Simulation summary

crystal; space group; theory; result
CaLa2Pd9; P4/mmm; r2SCAN; "Ca 3d contribution to N(E_F) in states per eV per Ca atom 0.24; La 5d contribution to N(E_F) in states per eV per La atom 0.47; La 4f contribution to N(E_F) in states per eV per La atom 0.028; Pd 4d contribution to N(E_F) in states per eV per Pd atom 0.13"
Ni2RhZn2; C2/m; r2SCAN; "Ni 3d contribution to N(E_F) in states per eV per Ni atom 0.99; Rh 4d contribution to N(E_F) in states per eV per Rh atom 1.01; Zn 3d contribution to N(E_F) in states per eV per Zn atom 0.013"
Pa6P2Te3S; C2/m; r2SCAN+rVV10; "Pa 6d contribution to N(E_F) in states per eV per Pa atom 0.59; Pa 5f contribution to N(E_F) in states per eV per Pa atom 2.51; P 3p contribution to N(E_F) in states per eV per P atom 0.033; Te 5s contribution to N(E_F) in states per eV per Te atom 0.005; Te 5p contribution to N(E_F) in states per eV per Te atom 0.021; S 3p contribution to N(E_F) in states per eV per S atom 0.026"
ScZr2Ir; Immm; r2SCAN; "Sc 3d contribution to N(E_F) in states per eV per Sc atom 0.52; Zr 4d contribution to N(E_F) in states per eV per Zr atom 0.83; Ir 5d contribution to N(E_F) in states per eV per Ir atom 0.34"
Y3Fe7Al2; R-3m; r2SCAN; "Y 4d contribution to N(E_F) in states per eV per Y atom 0.37; Fe 3d contribution to N(E_F) in states per eV per Fe atom 0.66; Al 3p contribution to N(E_F) in states per eV per Al atom 0.35"
Sr3Cu2Ga4; C2/m; r2SCAN; "Sr 4d contribution to N(E_F) in states per eV per Sr atom 0.45; Cu 3d contribution to N(E_F) in states per eV per Cu atom 0.11; Ga 4s contribution to N(E_F) in states per eV per Ga atom 0.033; Ga 4p contribution to N(E_F) in states per eV per Ga atom 0.55"
Hf2CrB2; P4/mbm; r2SCAN; "Hf 5d contribution to N(E_F) in states per eV per Hf atom 0.35; Cr 3d contribution to N(E_F) in states per eV per Cr atom 0.98; B 2p contribution to N(E_F) in states per eV per B atom 0.10"
La3Mg3Ni2; C2/m; r2SCAN; "La 5d contribution to N(E_F) in states per eV per La atom 1.13; La 4f contribution to N(E_F) in states per eV per La atom 0.088; Ni 3d contribution to N(E_F) in states per eV per Ni atom 0.27"
GdB4; P4/mbm; r2SCAN; "Gd 5d contribution to N(E_F) in states per eV per Gd atom 0.21; Gd 4f contribution to N(E_F) in states per eV per Gd atom 0.033; B 2p contribution to N(E_F) in states per eV per B atom 0.056"
MgPd4Zn; C2/m; r2SCAN; "Pd 4d contribution to N(E_F) in states per eV per Pd atom 0.23; Zn 3d contribution to N(E_F) in states per eV per Zn atom 0.007"
Mg3In8; C2/m; r2SCAN; "In 5s contribution to N(E_F) in states per eV per In atom 0.14; In 5p contribution to N(E_F) in states per eV per In atom 0.32"
BaSr2In2Sb4; C2/m; r2SCAN+rVV10; "Ba 5d contribution to N(E_F) in states per eV per Ba atom 0.042; Sr 4d contribution to N(E_F) in states per eV per Sr atom 0.031; In 5s contribution to N(E_F) in states per eV per In atom 0.082; In 5p contribution to N(E_F) in states per eV per In atom 0.047; Sb 5s contribution to N(E_F) in states per eV per Sb atom 0.010; Sb 5p contribution to N(E_F) in states per eV per Sb atom 0.077"